Computed values

RPBE ΔSCF on r2SCAN+rVV10 geometries gives a C atom (bonded to H and 2 C; the highest in binding energy of 3 such; one of 2 alike) of gaseous phenol (isolated molecule) a core-level C 1s binding energy (from the vacuum level, calibrated to one measured line) of 290.22 eV and a core-level C 1s binding-energy shift (relative to C bonded to 4 H in gaseous CH4) of -0.62 eV.